DFT results

r2SCAN+rVV10 run on CrMnAl (I4mm), Nb substituting for Cr, 1 in 9 finished: electronic density of states near the Fermi level (within about 0.4 eV) = 0.587 states/eV per atom
HSE06 run on Si11C3 (#8) finished: electronic density of states near the Fermi level (within about 0.4 eV) = 0.072 states/eV per atom